TM run on chalcopyrite copper gallium selenide (I4̄2d, No. 122) finished: theoretical E_gap = 0.44 eV [observed: band gap = 1.68 eV (chalcopyrite)]
HSE06 run on Ti2TaRu6Al3 (P-3m1) finished: theoretical E_gap = 0.00 eV
r²SCAN run on (110) ScPtAgZn surface (F4̄3m, No. 216), 9.0 Å film finished: theoretical E_gap = 0.00 eV
PBEsol run on (101) Hf₃RhCo₂ surface (P4/mmm, No. 123), 11.9 Å film finished: theoretical E_gap = 0.00 eV
HSE06 run on (010) Cs₂SrSn₂Se₄ surface (C2/m, No. 12), 6.3 Å film (remark: doubtful: the cells may differ in a second way, such as a distortion that only some of them made, so their differences needn't come from the stated change) finished: theoretical E_gap = 2.29 eV
PBEsol run on (311) TaW surface (Fd3̄m, No. 227), 5.8 Å film finished: theoretical E_gap = 0.00 eV
HSE06+D3 run on MoSeTe (Pnnm, No. 58), 2D sheet, 1 layer finished: theoretical E_gap = 1.84 eV
PBEsol+DMFT run on Mg5MnPt6 (Immm), (001) surface, 6.2 Å film finished: theoretical E_gap = 0.00 eV
HSEsol run on (112̄0) Nb₂Mo₃ surface (R3̄m, No. 166), 9.0 Å film finished: theoretical E_gap = 0.00 eV
r²SCAN run on (110) NbO-type tungsten mononitride surface, 12.5 Å film finished: theoretical E_gap = 0.00 eV
HSE06 run on (110) Zr₆N₅ surface (C2/m, No. 12), 4.6 Å film finished: theoretical E_gap = 0.00 eV
HISS+SOC run on SrYAuSe3, (010) film, about 8 Å thick (on the ordered crystal's own axes), with S for the outermost Se finished: theoretical E_gap = 3.12 eV
HSE06 run on MoCoP (Pnma), (100) surface, 8.6 Å film finished: theoretical E_gap = 0.00 eV
WC run on Ca3Pt4Ga2 (C2/m) finished: theoretical E_gap = 0.00 eV
optPBE-vdW run on CrB-type nickel monoboride finished: theoretical E_gap = 0.00 eV [observed: band gap = 0 eV (metallic, no gap)]
r2SCAN+SOC run on Ta4AuC2As (P-6m2) finished: theoretical E_gap = 0.00 eV
PBEsol run on NbCrGaC (P63mc), (11-20) surface, 6.0 Å film finished: theoretical E_gap = 0.00 eV
HSE06+D3(BJ) run on AuGaTe2 (Ibam), sheet, 1 layer finished: theoretical E_gap = 1.93 eV
HISS run on Al5P4As (Cm), (010) surface, 7.8 Å film finished: theoretical E_gap = 2.42 eV
BEEF-vdW run on CoVO₄ (C2/m, No. 12) finished: theoretical E_gap = 0.67 eV
HSE06 run on (110) Ir₂Sn₃ surface (C2/c, No. 15), 10.3 Å film finished: theoretical E_gap = 0.00 eV
HSE06@PBE run on (001) SiGe surface (C2/m, No. 12), 20.1 Å film, hydrogen-capped (remark: doubtful: the cell's symmetry or starting geometry may have kept it from a lower structure) finished: theoretical E_gap = 1.34 eV [observed: Si0.5Ge0.5 (alloy, amorphous): optical gap = 1.43 eV (film, hydrogenated a-Si,Ge:H, about 50 at.% Ge, magnetron sputtered, Tauc plot)]
HSE06+D3 run on LaHBr₂ (P6₃/mmc, No. 194) finished: theoretical E_gap = 5.02 eV
HSE06 run on Y4Ga2N, (001) film, about 15 Å thick (on the ordered crystal's own axes), with In for the outermost Y finished: theoretical E_gap = 0.00 eV
HISS+SOC run on (112̄0) Au₂SnSb surface (R3m, No. 160), 10.3 Å film finished: theoretical E_gap = 0.00 eV
HSE06 run on CoSe2, (100) film, about 9 Å thick finished: theoretical E_gap = 0.00 eV
PBEsol run on (110) LaYAl₂ surface (P4/mmm, No. 123), 10.3 Å film finished: theoretical E_gap = 0.00 eV
r2SCAN+SOC run on Au₂Cu₈Ge (C2/m, No. 12) finished: theoretical E_gap = 0.00 eV
SOGGA11-X run on CuInSiSe₄ (C2, No. 5) finished: theoretical E_gap = 4.01 eV
r²SCAN run on NbWSiC3 (Cm) finished: theoretical E_gap = 0.00 eV
HISS run on RbGaPH (P3m1) finished: theoretical E_gap = 2.89 eV
LDA run on Ir2CoZn, (110) film, about 8 Å thick finished: theoretical E_gap = 0.00 eV